Simulation summary

crystal, space group, case, measured, method, result
scheelite lanthanum niobate, -, "(001)-oriented surface, d_slab = 11.7 Å", -, PET-MAD-S 1.6 (machine-learned potential), surface energy per unit area 0.81 J m-2
Ru, Fm-3m, "neutral Ru vacancy, 27-atom cell, from the pure elements", -, GGA-PBE, ΔEf 2.50 eV
rutile tungsten dioxide, P42/mnm, "(100)-oriented surface, d_slab = 7.5 Å", WO2 (P21/c): work function = 4.95 eV, r²SCAN, WF 6.11 eV
Ge (germanium), -, "(110)-oriented surface, slab thickness 8.0 Å, H-passivated", -, GGA-PBE, electron affinity 3.58 eV